DFT results

With DFT-r2SCAN, we obtain for the 13 O atoms (those within 4 Å of the defect) at interstitial H (charge -1; as H on metal; nearest metals Zn at 1.6 Å, Zn at 1.8 Å, Zn at 2.9 Å, In at 3.3 Å and Ga at 3.5 Å) in amorphous In-Ga-Zn-O (In:Ga:Zn = 1:2:1) (remark: not checked against measurements; a learned potential made the glass; usually not the lowest form at this charge; includes a lasting rearrangement of the glass; without the cell's charged background, about 0.2 eV higher per unit of positive charge) an average initial-state O 1s core-level binding energy shift relative to the same atoms in the defect-free structure of 0.00 eV.
With DFT-HSE06, we obtain for the Re_{Si} defect in zinc-blende SiGe (an ordered alloy, charge 0, spin 1/2, about D2d symmetry, nucleus: Si with 4 Ge at 2.40 to 2.41 Å, 3.93 Å from the atom with the most spin, mean of 8 alike) (remark: the isotropic part lacks core polarization) an eigenvalue of A(²⁹Si) closest to zero of -20.8 MHz, a middle principal silicon-29 HFC value by magnitude of -20.8 MHz and a largest-magnitude principal component of A(²⁹Si) of -27.3 MHz.
Calculations on the (Ga_{Al}–Ca_{Al}) defect complex in w-AlN (charge 0, spin 1/2, about C1 symmetry, nucleus: Al with 4 N at 1.86 to 1.90 Å, 1.9 Å from the atom with the most spin) with DFT-HSE06 yield an e²qQ/h of ²⁷Al of 6.26 MHz, an asymmetry parameter η of 0.67, an atomic spin population (Voronoi partitioning) of -0.004 electrons, a s-projected spin magnetization within the atom's PAW sphere of -0.003 electrons, a net p-electron spin within the atom's projector augmented-wave sphere of -0.006 electrons and an integrated d spin density inside the atomic PAW sphere of 0.003 electrons.
With harmonic transition-state theory on r²SCAN+rVV10//rev-vdW-DF2, we obtain for the reaction Ta(NH3)Cp(CO)4* → TaCp(CO)4* + NH3* on N-terminated ε-TaN(10-11) (remark: the same calculation in rev-vdW-DF2 missed its lab check on barriers) a log10 of the forward rate coefficient in s⁻¹ at 200 °C of 5.3, a log10 of the forward rate coefficient in s⁻¹ at 300 °C of 6.8, a log10 of the forward rate coefficient in s⁻¹ at 400 °C of 7.8 and a lg(k_rev/s⁻¹) at 300 °C, site-normalised, unit coverages of -4.0.
Calculations on the Be_{Mg} defect in MgZnO2 (space group Pmc21, #26) (ordered alloy) with DD-RSH-CAM yield a q_max (stable charge states) of 2 e and a lower end of the stable charge-state range of 0.00 e.
With ωB97X-D3(BJ), we obtain for the transition state of the gas-phase ligand metathesis of RuF5 with GeH4 yielding RuHF4 and GeH3F (2S+1 = 4) an interatomic distance R(Ru-F) of the cleaving bond of 1.95 Å, a Ru-F Mayer bond order (breaking bond) of 0.55, an interatomic distance R(Ge-H) of the cleaving bond of 1.88 Å, a Ge-H Mayer bond order (breaking bond) of 0.28, a length of the developing ruthenium–hydrogen bond of 1.68 Å and a Ru–H Mayer bond order (forming bond) of 0.63.
Calculations on the reaction Ir(CH2CHCHCH2)(Cp)* + O* → Ir(CH2CHCHCH2)* + cyclo[CH(O)CHCHCHCH]* on Ir(211) precovered with 7.7 O per nm² (periodic surface cell of 1.82 square nanometres) with r²SCAN+rVV10//rev-vdW-DF2 (remark: the same calculation in rev-vdW-DF2 missed its lab check on clean surfaces' barriers; the path's real top is probably higher; the clean surface's value is doubtful; the clean surface was searched harder than the layer; only an estimate, as no saddle converged; the clean surface's cell may differ in width; it binds differently on the clean surface) yield a ΔETS relative to the clean surface (gas-phase reference for both) of 4.35 eV.
Calculations on an O atom (bonded to 2 Si at 1.59 to 1.60 Å with an angle of 168°; 4.0 Å from the defect's centre; 2.9 Å into the amorphous SiO2 from the interface) at a Si dangling bond (backed by three Si, a model of the Pb1 centre) with added F (charge 0; at the interface) in a stack of SiO2/Si(001) system with nitrogen incorporation with r²SCAN ΔSCF on HSE06 geometries (remark: atoms' shifts narrowly missed their lab check; one small model of the interface) yield a ΔEB(O 1s) referenced to the average line position inside the a-SiO2 layer without the defect of 0.17 eV.